Calculated properties

We ran HISS on an O vacancy with added NH near the interface of amorphous SiO2 on amorphous InGaZnO4 (model 2) (1.7 Å into the amorphous SiO2 from interface 1) (remark: one site in one model; the passivant doesn't stay bonded at the defect; includes a wider rearrangement of the stack; the same calculation in HSE06 missed its lab check) and found that its defect level (+3/+2) above E_V of a-InGaZnO₄ is 1.15 eV.